With RPBE-D3//r²SCAN+rVV10, we obtain for SiHCl3 on trimethylsilylated α-cristobalite SiO2(101) (2.4 OSiMe3 and 2.4 OH per nm²) (molecularly adsorbed at 0.61 per nm²) (remark: not checked against measurements; one of several forms of this termination) an adsorption energy (negative if bound) of -0.38 eV.